First-principles data

| Compound | Symmetry | Theory | Energy offset between the first and second valence bands [eV] |
|---|---|---|---|
| C8H18N8O4S2 | P21/c, no. 14 | r2SCAN+rVV10 | 0.00 |
| Ca3Mg2Cu2Sb4 | P-3m1, no. 164 | r2SCAN+rVV10 | 0.00 |
| C14H22N8O12 | P-1 | r2SCAN+rVV10 | 0.04 |
| C20H10F10 | P-1 | r2SCAN+rVV10 | 0.86 |
| C10H10O4 | P-1, no. 2 | r2SCAN+rVV10 | 0.00 |
| Rb4P2S6 | P21/c | r2SCAN+rVV10 | 0.00 |
| C6H4ClNO3 | P21/c | r2SCAN+rVV10 | 0.00 |
| C38H8F20Mo2N2O8 | P-1, no. 2 | r2SCAN+rVV10 | 0.22 |
| C10H20ClNO3 | Cc, no. 9 | r2SCAN+rVV10 | 0.00 |
| Mg2AuInS4 | I-42m, no. 121 | r2SCAN meta-GGA | 0.00 |
| C18H34N4O10U | P-1 | r2SCAN+rVV10 | 0.02 |
| CsMgZn3As2P | Pmm2 | r2SCAN meta-GGA | 0.00 |
| KLi2SbI6 | R-3, no. 148 | r2SCAN+rVV10 | 0.33 |
| V3O6(AsO4) | P-4m2, no. 115 | r2SCAN+rVV10 | 0.86 |
| Cs3SmTb2Te6 | C2/m, no. 12 | r2SCAN+rVV10 | 0.00 |
| C3H10Br3HgN | P21/c, no. 14 | r2SCAN+rVV10 | 0.03 |
| Li2CaThS4 | P2/m | r2SCAN meta-GGA | 0.19 |
| NaAgS5 | P2/c, no. 13 | r2SCAN+rVV10 | 0.01 |
| K2HgGeO4 | I-4, no. 82 | r2SCAN meta-GGA | 0.47 |
| Ba2TaN3 | C2/c, no. 15 | r2SCAN meta-GGA | 0.00 |
| NaSb2 | C2/m, no. 12 | r2SCAN+rVV10 | 0.58 |
| Rb5LaMo4O16 | P2/m | r2SCAN meta-GGA | 0.00 |
| C7H7N3O3 | Pmn21, no. 31 | r2SCAN+rVV10 | 0.00 |
| Sc2GeTe4 | C2/m | r2SCAN+rVV10 | 0.18 |
| AgPS | Pnma | r2SCAN meta-GGA | 0.20 |
| C24H23BrO3 | P1 | r2SCAN+rVV10 | 0.55 |
| C10H12Br4O | P21, no. 4 | r2SCAN+rVV10 | 0.09 |
| Sr3Sn2As4 | P21/c, no. 14 | r2SCAN+rVV10 | 0.11 |
| Ba3Bi2F12 | P1, no. 1 | r2SCAN meta-GGA | 0.08 |
| Ca2ScTaO6 | P21/m, no. 11 | r2SCAN meta-GGA | 0.10 |
| Rb5KF6 | C2/m | r2SCAN meta-GGA | 0.00 |
| Li2AgAuI4 | I-42m, no. 121 | r2SCAN+rVV10 | 0.00 |